formula & space group & case & theory & remark & result \\
\hline
Al & Fm-3m, No. 225 & randomly distributed substitutional Br on Al sites, 2.9 per 100 lattice sites & DFT-PBEsol & many defects may have changed form on relaxing & density 2.84 g/cm³; volume change from the perfect crystal with as many sites (uncertain by 0.5 points or more) 2.8 % \\
solid In2(C7H16NO)2(tBu)4 (C7H16NO has SMILES CC(C)(C)NCCC[O-]) & - & molecular crystal, space group C2/c, 4 formula units per primitive cell, hypothetical packing copied from the Ga analogue, an ordered model of a disordered crystal & rev-vdW-DF2 & - & density 1.312 g/cm³; lattice constant along the unique axis 11.388 Å \\
solid Al(C13H25N2)(C4H9)2 (C13H25N2 has SMILES CC(=CC(C)=NC(C)(C)C)[N-]C(C)(C)C, C4H9 has SMILES [CH2-]C(C)C) & - & molecular crystal, space group P21/c, 4 formula units per primitive cell & rev-vdW-DF2 & - & density 1.077 g/cm³; lattice constant along the unique axis 25.072 Å \\
t-phase HfO$_2$ (space group P42/nmc) with 9.38 cation% Ga and 9.38 cation% V & - & stress-free, one quasi-random Hf26Ga3V3O64 cell & r2SCAN+rVV10 & the tetragonal cell is distorted, and is tetragonal only on average & density 9.461 g/cm³; effective polar phonon frequency 265 cm-1 \\
t-phase ZrO$_2$ (space group P42/nmc) with 3.12 cation% Ge and 3.12 cation% Ce & - & stress-free, one quasi-random Zr30GeCeO64 cell & r2SCAN+rVV10 & - & density 6.122 g/cm³; effective polar phonon frequency 228 cm-1 \\
P42/nmc-phase HfO$_2$ whose cation sites are 6.25% Ba and whose O sites are 3.12% vacant, the vacancies compensating the dopant & - & clamped to the polar phase's (001) plane at -2% biaxial strain, in its own lowest orientation, one quasi-random Hf30Ba2O62 cell & r2SCAN+rVV10 & the tetragonal cell is distorted, and is tetragonal only on average & density 10.324 g/cm³; effective polar phonon frequency 272 cm-1 \\
polar orthorhombic (Pca21) Hf$_{0.25}$Zr$_{0.75}$O$_2$ with Mg on 6.25% of the cation sites and compensating vacancies on 3.12% of the O sites & - & stress-free, one quasi-random Zr23Hf7Mg2O62 cell & r2SCAN+rVV10 & - & density 6.771 g/cm³; effective polar phonon frequency 297 cm-1 \\
CoSi$_2$ & Fm-3m, No. 225 & randomly distributed substitutional Ag on Co sites, 5.8 per 100 lattice sites, or 17% of the Co sites & DFT-PBEsol & - & density 5.18 g/cm³; volume change from the perfect crystal with as many sites (uncertain by 0.5 points or more) 5.5 % \\
polar orthorhombic (Pca21) Hf$_{0.5}$Zr$_{0.5}$O$_2$ with Ho on 18.8% of the cation sites and compensating vacancies on 4.69% of the O sites & - & stress-free, one quasi-random Hf13Zr13Ho6O61 cell & r2SCAN+rVV10 & the polar phase is strongly distorted; a more distorted form of the stress-free polar phase is lower & density 8.249 g/cm³; effective polar phonon frequency 262 cm-1 \\
solid Ga2(CH2SiMe3)4(OiPr)2 (CH2SiMe3 has SMILES C[Si](C)(C)[CH2-]) & - & molecular crystal, space group P-1, 2 formula units per primitive cell, hypothetical packing copied from the In analogue & rev-vdW-DF2 & - & density 1.209 g/cm³ \\
Mo & Im-3m & randomly placed Ge atoms on Mo sites, 6.0 per 100 lattice sites & DFT-PBEsol & - & density 10.4 g/cm³; volume change from the perfect crystal with as many sites (uncertain by 0.5 points or more) -0.5 % \\
Ni2Al3 & P-3m1 & randomly placed interstitial O atoms, 3.0 per 100 lattice sites, begun near sites of Ni, with those atoms pushed between the sites instead & DFT-PBEsol & not fully relaxed & density 4.92 g/cm³; volume change from the perfect crystal with as many sites (uncertain by 0.5 points or more) 0.6 % \\